DFT results

According to DFT (PBEsol), InAlSb2 in P3m1, No. 156 has a mean atomic volume of 32 Å3/atom.

According to HSE06@PBE, ZrSiO4 (110) in F-43m, No. 216 (8.8 Å film) has an IP of 7.1 eV.

According to DFT (PBE), GaAlNAs (11-20) in P3m1, No. 156 (9.0 Å film) has an average nearest-neighbor distance ⟨d_NN⟩ of 2.028 angstrom, a film thickness (nucleus to nucleus) of 8.413 angstrom and a minimum nearest-neighbour distance of 1.812 angstrom.

According to DFT (PBE), the (11-20) surface of niccolite (NiAs) (7.3 Å film) has a vacuum work function of 4.9 eV.

At the BLYP level, LaMn2Si2 (101) in I4/mmm, No. 139 (7.4 Å film) shows a total magnetic moment per atom of 0.8 Bohr magnetons per atom.

According to DFT (PBE), the (11-20) surface of InAlSbBi in R3m (6.9 Å film) has an IP of 4.5 eV.

According to r2SCAN+D3(BJ), a sheet of WMoS4 in Cm, No. 8 (1 layer) has an IP of 6.0 eV.

According to DFT (PBEsol), epsilon-FeSi (001) (8.8 Å film) (remark: doubtful) has a vacuum work function of 4.7 eV.